MnCo2Al (space group Fm-3m), +0.8% equibiaxial strain in (001) | LDA | electronic DOS in a window of about ±0.2 eV centered on the Fermi energy 0.572 states/eV per atom | average Fermi velocity 1.540 10⁵ m/s | DOS spin polarization near E_F 82.58 % | largest local spin magnetic moment μ_spin 2.505 Bohr magnetons
Mg5PdAl (space group P4/mmm), lattice parameters set to Mg5PdIn values | HSE06 | electronic DOS in a window of about ±0.2 eV centered on the Fermi energy 0.287 states/eV per atom
Sr2OIBr (space group Ima2), +0.75% biaxial strain in the (100) plane | GGA-PBEsol | cell volume per atom 29.1 A^3/atom
Au3Pd2In (space group P-6m2) | r²SCAN (remark: doubtful: it includes the strain energy of another functional's geometry) | formation energy per atom -0.14 eV atom⁻¹
RbInBr3 (space group Imm2) | GGA-PBEsol | Debye temperature from elastic wave velocities 87.20 K
Be2Zn4S2TeSe3 (space group C2) | PET-MAD-S 1.6 (machine-learned potential) | isotropic shear modulus μ (Hill approximation) 37.74 GPa | E_Hill 95.40 GPa | highest Γ-point phonon frequency of the simulation cell 527.3 1/cm | mixing energy relative to BeZn2SSe2 and BeZn2STe2 in the Imm2 structure 6.877 meV atom⁻¹ | isotropic Poisson ratio (VRH) 0.264 | aggregate compressional wave velocity V_P 4.970 km s⁻¹
rock-salt TaC (space group Fm-3m), +2.25% shear strain between [001] and [110] | r²SCAN-L | electronic DOS in a window of about ±0.2 eV centered on the Fermi energy 0.320 states/eV per atom | average Fermi velocity 9.306 10⁵ m/s | E_strain 3.294 meV atom⁻¹ | shearing stress 4.250 GPa
Ba3HfZrTiO9 (space group P3m1) | GGA-PBEsol (remark: doubtful) | directional harmonic mean hole mass ⟨1/m_h*⟩⁻¹ 1.212 m0